Task: estimate the r²SCAN+rVV10 result for KI(100) [Fm-3m] deposited on ScAlN2(110) [Pmc2_1] [wurtzite (10-10)], lattice match 3.
Answer: work of separation 0.772 J/m², shortest distance across 2.68 Å and interface dipole -0.393 eV

Q: What does r²SCAN+rVV10 give for Fe(110) on ZnO(11−20) (wurtzite structure) (remark: this method failed a lab check: a work of adhesion's change between two substrates)?
A: The work of separation is 2.10 J/m², the work of adhesion (at most twice the metal's surface energy) is 2.10 J/m² and the contact angle is 105 degrees.

Task: estimate the r²SCAN+rVV10 result for AlPO4(0001) [P3_121] deposited on Y6WO12(10-11) [R-3].
Answer: work of separation 2.49 J/m², shortest distance across 1.73 Å and interface dipole 0.160 eV

Task: estimate the r²SCAN+rVV10 result for Pt(110) [Fm-3m] deposited on CsGeI3(11-20) [R3m] (remark: this method failed a lab check: work of separation).
Answer: work of separation 1.33 J/m²

Task: estimate the r²SCAN+rVV10 result for Xe(100) [Fm-3m] deposited on InGaSb2(100) [P-4m2] [zincblende (110)].
Answer: work of separation 0.139 J/m², shortest distance across 4.12 Å and interface dipole -0.238 eV

Task: estimate the r²SCAN+rVV10 result for ZnO(10-10) [P6_3mc] deposited on GdVO4(110) [I4_1/amd].
Answer: work of separation 0.980 J/m², shortest distance across 1.98 Å and interface dipole -0.734 eV

Q: What does r²SCAN+rVV10 give for BaNb4O6(001) [P4/mmm] deposited on Ni3P(110) [I-4]?
A: The work of separation is 1.57 J/m², the shortest distance across is 2.02 Å and the contact potential is -1.58 eV.

Q: What does r²SCAN+rVV10 give for Co(0001) [P6_3/mmc] deposited on SrCO3(100) [Pnma] (remark: this method failed a lab check: work of separation)?
A: The work of separation is 0.829 J/m².

Q: What does r²SCAN+rVV10 give for TlAgTe(100) [Pnma] deposited on AgScSe2(10-12) [P-3m1]?
A: The work of separation is 0.683 J/m², the shortest distance across is 2.73 Å and the interface dipole is -0.778 eV.

Q: What does r²SCAN+rVV10 give for GaAs(111)A [F-43m] deposited on MgAl2Se4(0001) [R-3m], lattice match 2?
A: The work of separation is 0.335 J/m², the shortest distance across is 3.20 Å and the interface dipole is 0.593 eV.

Q: What does r²SCAN+rVV10 give for SrBi2O4(100) [C2/m] deposited on CuInSe2(101) [I-42d]?
A: The work of separation is 0.362 J/m², the shortest distance across is 2.10 Å and the interface dipole is -1.42 eV.

Task: estimate the r²SCAN+rVV10 result for SrMg(110) [Pm-3m] deposited on ZnGa2O4(110) [Fd-3m] (remark: this method failed a lab check: work of separation).
Answer: work of separation 2.63 J/m²

Task: estimate the r²SCAN+rVV10 result for Co2FeAl(111) [Fm-3m] deposited on BeSiN2(010) [Pna2_1] (remark: this method failed a lab check: work of separation).
Answer: work of separation 2.68 J/m²

Q: What does r²SCAN+rVV10 give for CuGaO2(01-12) [R-3m] deposited on Sr3SiO5(101) [P4/ncc]?
A: The work of separation is 1.46 J/m², the shortest distance across is 1.84 Å and the interface dipole is 1.08 eV.

Q: What does r²SCAN+rVV10 give for bilayer Zr3Te2 (remark: this method failed a lab check: work of separation)?
A: The work of separation is 0.441 J/m².

Task: estimate the r²SCAN+rVV10 result for Ag(111) [Fm-3m] deposited on La2Si2O7(001) [P2_1/c] (remark: this method failed a lab check: work of separation).
Answer: work of separation 0.660 J/m²

Task: estimate the r²SCAN+rVV10 result for BN(0001) [P6_3/mmc] deposited on Bi2Te2S(0001) [R-3m].
Answer: work of separation 0.286 J/m², shortest distance across 3.66 Å and interface dipole -0.227 eV

Q: What does r²SCAN+rVV10 give for W(110) [Im-3m] deposited on Os(10-11) [P6_3/mmc], lattice match 4?
A: The work of separation is 7.12 J/m², the shortest distance across is 2.48 Å and the contact potential is -0.579 eV.

Q: What does r²SCAN+rVV10 give for WSi2(110) [I4/mmm] deposited on Ge(111) [Fd-3m] (remark: this method failed a lab check: work of separation)?
A: The work of separation is 2.22 J/m².

Task: estimate the r²SCAN+rVV10 result for NaBr(100) [Fm-3m] deposited on Y3Al5O12(100) [Ia-3d], lattice match 2.
Answer: work of separation 0.614 J/m², shortest distance across 2.15 Å and interface dipole -0.184 eV

Q: What does r²SCAN+rVV10 give for Fm-3m NaBr(110) on I-42d CuInSe2(110)?
A: The work of separation is 0.579 J/m², the shortest distance across is 2.74 Å and the interface dipole is -1.07 eV.

Task: estimate the r²SCAN+rVV10 result for BiOI(001) [P4/nmm] deposited on HgI2(001) [P4_2/nmc].
Answer: work of separation 0.172 J/m², shortest distance across 3.93 Å and interface dipole 0.0117 eV

Task: estimate the r²SCAN+rVV10 result for Fm-3m ThP(100) on Fm-3m ZrN(100).
Answer: work of separation 1.29 J/m², shortest distance across 2.74 Å and contact potential 0.720 eV

Task: estimate the r²SCAN+rVV10 result for Ca2Sn(100) [Pnma] deposited on GaN(10-10) [P6_3mc].
Answer: work of separation 1.68 J/m², shortest distance across 2.33 Å and interface dipole -1.52 eV

Task: estimate the r²SCAN+rVV10 result for TiAl(001) [P4/mmm] deposited on BaSnO3(100) [Pm-3m], lattice match 3 (remark: this method failed a lab check: work of separation).
Answer: work of separation 4.37 J/m²

Q: What does r²SCAN+rVV10 give for MoP2(010) [Cmc2_1] deposited on AlN(11-20) [P6_3mc], lattice match 2 (remark: this method failed a lab check: work of separation)?
A: The work of separation is 1.23 J/m².

Task: estimate the r²SCAN+rVV10 result for BiOI(001) [P4/nmm] deposited on AlInAs2(100) [P-4m2] [zincblende (110)].
Answer: work of separation 0.251 J/m², shortest distance across 3.61 Å and interface dipole -0.332 eV

Task: estimate the r²SCAN+rVV10 result for P-3m1 SnSe2(0001) on P-3m1 MgBr2(0001), fit 2.
Answer: work of separation 0.187 J/m², shortest distance across 3.60 Å and interface dipole 0.0678 eV

Q: What does r²SCAN+rVV10 give for PdCoO2(01-12) [R-3m] deposited on NbO(110) [Pm-3m]?
A: The work of separation is 2.76 J/m², the shortest distance across is 1.93 Å and the contact potential is 2.60 eV.

Task: estimate the r²SCAN+rVV10 result for LaZn5(10-10) [P6/mmm] deposited on CdCl2(0001) [R-3m], lattice match 2 (remark: this method failed a lab check: work of separation).
Answer: work of separation 0.888 J/m²

Q: What does r²SCAN+rVV10 give for Au(001) on Sr-ended SrHfO3(101) (orthorhombic perovskite structure) (remark: this method failed a lab check: a work of adhesion's change between two substrates)?
A: The work of separation is 0.920 J/m², the work of adhesion (at most twice the metal's surface energy) is 0.924 J/m² and the contact angle is 110 degrees.

Q: What does r²SCAN+rVV10 give for F-43m GaSb(110) on Fm-3m PbSe(110), fit 3?
A: The work of separation is 0.574 J/m², the shortest distance across is 2.50 Å and the interface dipole is 0.427 eV.